Q: What does r2SCAN+rVV10 on r2SCAN geometries give for the recoil ejection of O from the surface of bare bixbyite In2O3(111) (O bonded to 4 In atoms of the slab and 1.36 Å lower than the highest atom, initial velocity along the outward normal, 1.78 nm² supercell, T = 0 K) (remark: not checked against measurements)?
A: The vertical dissociation energy for removing a neutral oxygen atom at fixed geometry is 6.55 eV.

Task: estimate the r2SCAN meta-GGA result for the recoil ejection of SiH3 from the surface of fully H-terminated Si(110) surface dosed with a further 3.2 H atoms per nm² (SiH3 group with 1 Si–Si back-bond and its Si at 0.91 Å below the outermost atom, launched as a whole along the outward normal, 1.25 nm² surface cell, T = 0 K) (remark: this method missed its lab check on differences between elements' cohesive energies).
Answer: neutral SiH3 removal energy at frozen geometry 2.88 eV

Task: estimate the RPBE on r2SCAN geometries result for the recoil ejection of SiF(NH2) from the surface of beta-Si3N4(0001) covered with 6.0 NH2 and 6.0 NH per square nanometre, then with 0.7 HF per square nanometre added (1.50 nm² cell, 0 K, initial velocity along the outward normal given to the whole SiF(NH2) unit, which is anchored by 2 Si-N bonds and whose Si sits 1.57 Å below the top atom) (remark: not checked against measurements).
Answer: neutral SiF(NH2) removal energy at frozen geometry 7.43 eV

Task: estimate the PBEsol on r2SCAN geometries result for the recoil ejection of H from the surface of non-crystalline SiO2 with OH, rearranged, then with added HCl at an areal density of 0.7 nm⁻² (kick along the outward normal to the H atom and not to its ligands, which has 1 H-Cl bond to the surface or its ligands and lies 0.71 Å below the highest atom, 1.45 nm² cell at 0 K) (remark: not checked against measurements; a learned potential made the glass).
Answer: vertical dissociation energy for removing a neutral hydrogen atom at fixed geometry 5.02 eV

Q: What does r2SCAN meta-GGA give for the recoil ejection of O from the surface of initially bare Ru(0001), then modified (added O: 1.3 per nm²) (kick along the outward normal to the O atom, which has 3 O-Ru bonds to the surface and is outermost, 0.76 nm² cell at 0 K) (remark: this method missed its lab check on differences between elements' cohesive energies)?
A: The vertical dissociation energy for removing a neutral oxygen atom at fixed geometry is 6.18 eV.

Task: estimate the r2SCAN+rVV10 on r2SCAN geometries result for the recoil ejection of MoO from the surface of monolayer of MoS2, then modified (S replaced by 2 O: 8.6 per nm²) (kick along the outward normal to the group MoO as a whole with ligands that it shared with its neighbours, which has 3 Mo-S, 3 Mo-O and 1 O-Mo bonds to the surface and whose Mo lies 3.35 Å below the highest atom, 1.40 nm² cell at 0 K) (remark: not checked against measurements).
Answer: neutral MoO removal energy at frozen geometry 13.48 eV

Q: What does RPBE on r2SCAN geometries give for the recoil ejection of H2O from the surface of hydroxylated monoclinic HfO2(001), with 7.6 bridging OH per nm², then modified (added HCl: 5.7 per nm²) (H2O with 1 O-Hf bond to the surface given a translational kick straight out along the normal, its O starting 1.14 Å under the highest atom, in a 1.06 nm² cell at 0 K) (remark: not checked against measurements)?
A: The neutral H2O removal energy at frozen geometry is 1.23 eV.

Task: estimate the r2SCAN+rVV10 on r2SCAN geometries result for the recoil ejection of N from the surface of clean Cu(111) surface after addition of 9.1 N/nm² (T = 0 K, cell area A = 0.66 nm², outward recoil ⊥ surface, outermost N bound to 3 substrate Cu atoms) (remark: the same calculation in r2SCAN missed its lab check on differences between elements' cohesive energies).
Answer: vertical dissociation energy for removing a neutral nitrogen atom at fixed geometry 5.52 eV

Q: What does HSE06 on r2SCAN geometries give for the recoil ejection of H from the surface of 4H-SiC(0001), with one H on each top Si atom (kick along the outward normal to the H atom, which has 1 H-Si bond to the surface and is outermost, 0.98 nm² cell at 0 K) (remark: not checked against measurements)?
A: The vertical dissociation energy for removing a neutral hydrogen atom at fixed geometry is 3.90 eV.

Task: estimate the PBEsol on r2SCAN geometries result for the recoil ejection of TiH from the surface of (100)-oriented TiN with 11.2 × 10¹⁴ hydrogen atoms/cm² added to its bare surface (kick away from the surface along its normal, on TiH as a whole, 4 Ti-N and 1 Ti-H anchoring bonds, Ti 2.67 Å below the topmost atom, 0.71 nm² cell, 0 K) (remark: not checked against measurements).
Answer: neutral TiH removal energy at frozen geometry 9.25 eV

Q: What does HSE06 on r2SCAN geometries give for the recoil ejection of H from the surface of initially bare Ge(100), with buckled dimers (p(2×2)), then modified (added HCl: 1.6 per nm²) (kick along the outward normal to the H atom, which has 1 H-Ge bond to the surface and lies 0.51 Å below the highest atom, 1.28 nm² cell at 0 K) (remark: the same calculation in r2SCAN missed its lab check on differences between elements' cohesive energies)?
A: The vertical dissociation energy for removing a neutral hydrogen atom at fixed geometry is 3.13 eV.

Q: What does r2SCAN meta-GGA give for the recoil ejection of Ta from the surface of bare cubic TaN(100) (Ta bonded to 5 N atoms of the slab and 0.35 Å lower than the highest atom, initial velocity along the outward normal, 0.77 nm² supercell, T = 0 K) (remark: not checked against measurements; r2SCAN probably overstates the slab's magnetism)?
A: The vertical dissociation energy for removing a neutral tantalum atom at fixed geometry is 9.26 eV.

Q: What does RPBE on r2SCAN geometries give for the recoil ejection of F from the surface of clean Al(111) surface after addition of 21.8 F/nm² (T = 0 K, cell area A = 0.83 nm², outward recoil ⊥ surface, outermost F bound to 2 substrate Al atoms) (remark: the same calculation in r2SCAN missed its lab check on differences between elements' cohesive energies)?
A: The vertical dissociation energy for removing a neutral fluorine atom at fixed geometry is 7.31 eV.

Task: estimate the RPBE on r2SCAN geometries result for the recoil ejection of Mo from the surface of clean Mo(110) surface after addition of 10.7 H/nm² (Mo given momentum along the outward surface normal, 10 Mo-Mo and 3 Mo-H bonds to the rest of the surface, Δz = 1.06 Å below the highest atom, 0.84 nm² cell, 0 K) (remark: the same calculation in r2SCAN missed its lab check on differences between elements' cohesive energies).
Answer: vertical dissociation energy for removing a neutral molybdenum atom at fixed geometry 7.64 eV

Q: What does PBEsol on r2SCAN geometries give for the recoil ejection of SiCl from the surface of Cl-covered Si0.5Ge0.5(100)(2×1) (two Cl per dimer, one on each atom) (SiCl kicked collectively along the outward normal, 2 Si–Si + 1 Si–Ge bonds to the surface, Si depth 2.10 Å below the top atom, cell area 1.22 nm², 0 K) (remark: not checked against measurements)?
A: The neutral SiCl removal energy at frozen geometry is 5.91 eV.

Q: What does HSE06 on r2SCAN geometries give for the recoil ejection of MgF from the surface of initially bare MgO(100) surface with O replaced by 2 F (11.4 per nm²) (MgF with its shared ligands kicked outward normal to the surface, its Mg bonded to 4 surface F atoms and its F atoms making 1 bonds to surface Mg, Mg 0.45 Å under the uppermost atom, 1.41 nm², 0 K) (remark: not checked against measurements)?
A: The neutral MgF removal energy at frozen geometry is 11.09 eV.

Q: What does r2SCAN meta-GGA give for the recoil ejection of S from the surface of monolayer of WS2 (kick 50° from the outward normal at a random open azimuth to the S atom, which has 3 S-W bonds to the surface and is outermost, 1.39 nm² cell at 0 K) (remark: not checked against measurements)?
A: The vertical dissociation energy for removing a neutral sulfur atom at fixed geometry is 6.27 eV.

Q: What does RPBE on r2SCAN geometries give for the recoil ejection of O from the surface of reconstructed bare monoclinic ZrO2(001) (O bonded to 3 Zr atoms of the slab and 1.62 Å lower than the highest atom, initial velocity along the outward normal, 1.07 nm² supercell, T = 0 K) (remark: not checked against measurements)?
A: The vertical dissociation energy for removing a neutral oxygen atom at fixed geometry is 8.89 eV.

Q: What does r2SCAN+rVV10 on r2SCAN geometries give for the recoil ejection of W from the surface of clean W(110) surface after addition of 7.1 F/nm² (W given momentum along the outward surface normal, 10 W-W and 2 W-F bonds to the rest of the surface, Δz = 1.55 Å below the highest atom, 0.85 nm² cell, 0 K) (remark: the same calculation in r2SCAN missed its lab check on differences between elements' cohesive energies; the free atom's calculated spin isn't the real one's)?
A: The vertical dissociation energy for removing a neutral tungsten atom at fixed geometry is 10.12 eV.

Q: What does r2SCAN meta-GGA give for the recoil ejection of N from the surface of self-supported h-BN sheet one atomic layer thick (T = 0 K, cell area A = 4.06 nm², outward recoil ⊥ surface, outermost N bound to 3 substrate B atoms) (remark: not checked against measurements)?
A: The vertical dissociation energy for removing a neutral nitrogen atom at fixed geometry is 13.19 eV.

Q: What does r2SCAN+rVV10 on r2SCAN geometries give for the recoil ejection of H from the surface of diamond(100)-(2×1), with one H on each dimer atom (hydrogen at the very top of the slab, attached through 1 H–C bond, recoiling perpendicularly outward, 0 K, 1.01 nm² cell) (remark: the same calculation in r2SCAN missed its lab check on differences between elements' cohesive energies)?
A: The vertical dissociation energy for removing a neutral hydrogen atom at fixed geometry is 4.65 eV.

Q: What does PBEsol on r2SCAN geometries give for the recoil ejection of Rh from the surface of bare Rh(111) (kick along the outward normal to the Rh atom, which has 9 Rh-Rh bonds to the surface and is outermost, 0.75 nm² cell at 0 K) (remark: the same calculation in r2SCAN missed its lab check on differences between elements' cohesive energies)?
A: The vertical dissociation energy for removing a neutral rhodium atom at fixed geometry is 8.30 eV.